| crystal | space group | case | functional | remark | result |
|---|---|---|---|---|---|
| tetragonal NiPtAl4 | P4/mmm | - | OFR2 | - | mean density of states in a window of roughly ±0.4 eV centred on E_F 0.421 states/eV per atom |
| orthorhombic TiCo2NiSi2 | Pmn21 | neutral Ni-on-Ti antisite, simulation box of 24 atoms | DFT-PBEsol | - | mean density of states in a window of roughly ±0.4 eV centred on E_F 0.717 states/eV per atom |
| Ag4TeSeS6 | P1 | - | TPSS | - | electron effective mass m* 0.49 mₑ |
| Pd3NiSe4 | P42/m | neutral Ni vacancy, 32-atom cell, from the pure elements | SevenNet-l3i5 (machine-learned potential) | - | formation energy 0.9 eV |
| cubic Li2NiIn | F-43m | - | DFT-PBEsol | - | volume 14 Å³ per atom |
| monoclinic Ca2Pt2In3Sn | Cm | - | DFT (r2SCAN) | - | E_f -0.8 eV per atom |
| L21 MnCo2Sn | - | Mn-site Ag, 12.5% Ag doping | PBEsol+DMFT | - | maximum dynamically screened moment of a d shell in the paramagnetic state 3.546 μB; maximum equal-time d-shell moment 3.698 μB |
| monoclinic RbAg3Se2 | C2/m | - | SCAN+rVV10 | - | theoretical E_g (direct) 0.305 eV |
| orthorhombic ZrIr | Cmcm | (001) surface plane, 6.5 Å thick film | DFT (r2SCAN) | - | mean density of states in a window of roughly ±0.2 eV centred on E_F 0.588 states/eV per atom |
| MgGeSn2O6 | R3 | Bi substituting for Sn (site 1 of 2), 1 in 8 | DFT (LDA) | - | total magnetic moment per cell 0.980 μB; maximum local spin moment 0.124 μB |
| monoclinic ordered Hf0.25Zr0.75Se0.25Te1.75 | Pm | neutral vacant Te site (site 5 of 7), 24-atom cell, μ_i = μ_i(pure element) | r²SCAN+SOC | doubtful: it includes the strain energy of another functional's geometry | formation energy 3.1 eV |
| monoclinic Mg3La2Co2 | C2/m | - | DFT (r2SCAN) | - | volume 23 Å³ per atom |